Computed values

At the optB88-vdW level, TaIrSi (Pnma, #62) shows a mean density of states in a window of roughly ±0.4 eV centred on EF of 0.338 states/eV per atom.

According to MACE-MPA-0 (machine-learned potential), RuCu₂Co₃ (P3m1, #156) has a bulk elastic modulus of 186 GPa.

At the PW91 level, MnFe₆Pt (Cmmm, #65) shows a mean density of states in a window of roughly ±0.2 eV centred on EF of 0.863 states/eV per atom, a degree of spin polarisation around EF of 11.44 % and a highest spin moment of any atom of 2.624 μB.

At the PBE level, W3S8 (Cmmm) shows a crystal density of 5.858 g cm⁻³, an average distance from each atom to its closest neighbor of 2.349 Å, a unit cell dimension a of 7.801 Å, a length of lattice vector b of 12.65 Å, a c-axis length of 4.641 Å and a d_avg (S site to first-shell neighbours) of 2.466 Å.